DFT results

Compound	Case	Method	Remark	Result
(OH + H)/Ge(100)-(2×1) (one pair per dimer, all OH on one side of the row)	Cl atom (bonded to Hf; one of 4 alike) of intact adsorbed HfCl4, at a coverage of 0.78/nm²	PBEsol ΔSCF on r2SCAN+rVV10 geometries	its lab check passed, but had no case like this; at best metastable, as a reacted form is lower	Cl 2p3/2 binding energy (referenced to the vacuum level of the adsorbate-free surface, calibrated to one measured line) 203.05 eV
unpassivated diamond (100) 2×1 with symmetric dimers	Cl atom (bonded to Hf; Cl-Hf 2.31 Å; one of 2 alike) of intact adsorbed HfCl4, at a coverage of 0.99/nm²	r2SCAN ΔSCF on r2SCAN+rVV10 geometries	its lab check passed, but had no case like this; a lower magnetic state wasn't used	Cl 2p3/2 binding energy (referenced to the vacuum level of the adsorbate-free surface, calibrated to one measured line) 204.69 eV
uncovered (0001) face of cobalt	Cl atom (bonded to Al, and to Co of the surface; one of 3 alike) of intact adsorbed AlCl3, at a coverage of 1.19/nm²	r2SCAN ΔSCF on r2SCAN+rVV10 geometries	its lab check passed, but had no case like this; at best metastable, as a reacted form is lower	binding energy of the Cl 2p3/2 photoemission line (zero at the Fermi level, calibrated using one measured line) 198.60 eV
clean monoclinic HfO2(-111) surface	Cl atom (bonded to Ta; Cl-Ta 2.31 Å; one of 2 alike) of intact adsorbed TaCl5, at a coverage of 0.76/nm²	r2SCAN ΔSCF on r2SCAN+rVV10 geometries	its lab check passed, but had no case like this	Cl 2p3/2 binding energy (referenced to the vacuum level of the adsorbate-free surface, calibrated to one measured line) 204.22 eV
Ir(111), with a quarter layer of O in fcc hollows (2×2)	Cl atom (bonded to In) of intact adsorbed InCl3, coverage 0.98 per nm²	PBEsol ΔSCF on r2SCAN+rVV10 geometries	its lab check passed, but had no case like this; partly dissociated, with a bond stretched by over 18%	binding energy of the Cl 2p3/2 photoemission line (zero at the Fermi level, calibrated using one measured line) 197.80 eV
β-Si3N4(0001) termination carrying 6.0 NH2 + 6.0 NH per nm²	Cl atom (in a molecule with no bond to the surface; bonded to Hf; one of 2 alike) of intact adsorbed HfCp2Cl2, at a coverage of 0.67/nm²	HSE06 ΔSCF on r2SCAN+rVV10 geometries	its lab check passed, but had no case like this	Cl 2p3/2 binding energy (referenced to the vacuum level of the adsorbate-free surface, calibrated to one measured line) 203.08 eV
bare Cu2O(111)	Cl atom (bonded to Cu of the surface) of reacted SiH2Cl2 (split into ClH2Si (on Cu and O) and Cl (on Cu)), coverage 0.81 per nm²	HSE06 ΔSCF on r2SCAN+rVV10 geometries	its lab check passed, but had no case like this; another termination may be more stable; the surface is metastable, as it has a lower form; includes a rearrangement of the slab; other products may be lower	Cl 2p3/2 binding energy (referenced to the vacuum level of the adsorbate-free surface, calibrated to one measured line) 203.33 eV
Ru(0001), with a quarter layer of O in hcp hollows (2×2)	Cl atom (bonded to Nb, and to Ru of the surface; one of 2 alike) of intact adsorbed NbCl5, coverage 0.99 per nm²	r2SCAN ΔSCF on r2SCAN+rVV10 geometries	its lab check passed, but had no case like this	binding energy of the Cl 2p3/2 photoemission line (zero at the Fermi level, calibrated using one measured line) 198.53 eV
hydroxylated anatase TiO2(001) surface (4.7 terminal OH/nm²)	Cl atom (bonded to Hf) of intact adsorbed HfCl4, at a coverage of 0.78/nm²	PBEsol ΔSCF on r2SCAN+rVV10 geometries	its lab check passed, but had no case like this; the real surface's full reconstruction is left out	Cl 2p3/2 binding energy (referenced to the vacuum level of the adsorbate-free surface, calibrated to one measured line) 204.13 eV
AlN(10-10) (clean surface)	Cl atom (in Cl3Si; bonded to Si; Cl-Si 2.02 Å; one of 2 alike) of the adsorbed product of the step Si2Cl6 → SiCl3* + SiCl3* (SiCl3 = trichlorosilyl), at a coverage of 1.08/nm²	r2SCAN ΔSCF on r2SCAN+rVV10 geometries	its lab check passed, but had no case like this; the product may have lower forms	Cl 2p3/2 binding energy (referenced to the vacuum level of the adsorbate-free surface, calibrated to one measured line) 205.14 eV
pristine α-Al2O3(0001)	Cl atom (bonded to W; Cl-W 2.29 Å) of intact adsorbed WOCl4, at a coverage of 0.73/nm²	PBEsol ΔSCF on r2SCAN+rVV10 geometries	its lab check passed, but had no case like this; partly dissociated, with a bond stretched by over 18%; at best metastable, as a reacted form is lower; a bond of the surface opens; less sure, as electrons probably drifted into a level that the hole pulls down	Cl 2p3/2 binding energy (referenced to the vacuum level of the adsorbate-free surface, calibrated to one measured line) 204.41 eV
F/a-SiO2 at 4.1 F atoms nm⁻²	Cl atom (bonded to Al) of intact adsorbed AlMe2Cl, at a coverage of 0.69/nm²	PBEsol ΔSCF on r2SCAN+rVV10 geometries	its lab check passed, but had no case like this; one small patch, and a learned potential made the glass; the surface is metastable, as it has a lower form; at best metastable, as a reacted form is lower	Cl 2p3/2 binding energy (referenced to the vacuum level of the adsorbate-free surface, calibrated to one measured line) 204.41 eV
bare h-La2O3(0001)	Cl atom (in ClF; bonded to F, and to La of the surface) of reacted ClF3 (split into ClF (on La) and 2 × F (on La)), at a coverage of 0.83/nm²	HSE06 ΔSCF on r2SCAN+rVV10 geometries	its lab check passed, but had no case like this; other products may be lower; a little less sure, as it converged slowly	Cl 2p3/2 binding energy (referenced to the vacuum level of the adsorbate-free surface, calibrated to one measured line) 205.96 eV
fluorinated ZnO(10-10) (wurtzite) with F at 11.9 per nm²	Cl atom (in Cl3Si; bonded to Si; one of 3 alike) of reacted SiCl4 (split into Cl3Si (on O) and Cl (on Zn)), at a coverage of 0.75/nm²	PBEsol ΔSCF on r2SCAN+rVV10 geometries	its lab check passed, but had no case like this; the surface is metastable, as it has a lower form; other products may be lower	Cl 2p3/2 binding energy (referenced to the vacuum level of the adsorbate-free surface, calibrated to one measured line) 206.55 eV
GaN(10-10) (clean surface)	Cl atom (bonded to Si; Cl-Si 2.03 Å) of intact adsorbed Si2Cl6, at a coverage of 1.01/nm²	PBEsol ΔSCF on r2SCAN+rVV10 geometries	its lab check passed, but had no case like this; partly dissociated, with a bond stretched by over 18%; at best metastable, as a reacted form is lower	Cl 2p3/2 binding energy (referenced to the vacuum level of the adsorbate-free surface, calibrated to one measured line) 205.23 eV
TiN(100) (clean surface)	Cl atom (bonded to Ti of the surface) of reacted PCl3 (split into Cl2P (on Ti) and Cl (on Ti)), at a coverage of 0.86/nm²	RPBE ΔSCF on r2SCAN+rVV10 geometries	its lab check passed, but had no case like this; other products may be lower	binding energy of the Cl 2p3/2 photoemission line (zero at the Fermi level, calibrated using one measured line) 198.00 eV
uncovered (111) face of rhodium	Cl atom (bonded to Mo, and to 2 Rh of the surface; one of 2 alike) of intact adsorbed MoOCl4, at a coverage of 1.01/nm²	PBEsol ΔSCF on r2SCAN+rVV10 geometries	its lab check passed, but had no case like this; at best metastable, as a reacted form is lower	binding energy of the Cl 2p3/2 photoemission line (zero at the Fermi level, calibrated using one measured line) 198.99 eV
adsorbate-free (100) surface of Si0.5Ge0.5 with p(2×2)-ordered tilted dimers	Cl atom (bonded to Mo, and to Si of the surface) of intact adsorbed MoO2Cl2, at a coverage of 0.82/nm²	r2SCAN ΔSCF on r2SCAN+rVV10 geometries	its lab check passed, but had no case like this; one random arrangement of the alloy; at best metastable, as a reacted form is lower; less sure, as electrons probably drifted into a level that the hole pulls down	Cl 2p3/2 binding energy (referenced to the vacuum level of the adsorbate-free surface, calibrated to one measured line) 204.54 eV
bare NiSi (010) substrate (Pnma axes, b < a, c)	Cl atom (bonded to Ge, and to Si of the surface) of intact adsorbed GeCl4, at a coverage of 0.89/nm²	RPBE ΔSCF on r2SCAN+rVV10 geometries	its lab check passed, but had no case like this; the thin slab distorts; the surface is metastable, as it has a lower form; partly dissociated, with a bond stretched by over 18%; at best metastable, as a reacted form is lower	binding energy of the Cl 2p3/2 photoemission line (zero at the Fermi level, calibrated using one measured line) 199.09 eV